Simulation summary

DFT (LDA) run on Rb2PbCd2Se4 [C2/m] (remark: doubtful: it includes the strain energy of another functional's geometry) finished: ΔHf = -0.77 eV per atom
PET-MAD-S 1.6 (machine-learned potential) run on Hf6N5 [C2/m] finished: ΔHf = -1.78 eV per atom
DFT (LDA) run on Mo3Ti [Immm] (remark: doubtful: it includes the strain energy of another functional's geometry) finished: ΔHf = -0.15 eV per atom
hybrid DFT (HSE06) run on ZrIrP [Pnma] (remark: doubtful: it includes the strain energy of another functional's geometry) finished: ΔHf = -1.38 eV per atom
DFT (PBEsol) run on Ru3V5 [Cmmm] finished: ΔHf = -0.31 eV per atom
DFT (PBEsol) run on TiTa5C5Si [Cm] finished: ΔHf = -0.58 eV per atom
r2SCAN+SOC run on LaTaSi3 [P63/mmc] (remark: doubtful: it includes the strain energy of another functional's geometry) finished: ΔHf = -0.64 eV per atom
SOGGA run on La2Y6AgAu3 [I4mm] finished: ΔHf = -0.46 eV per atom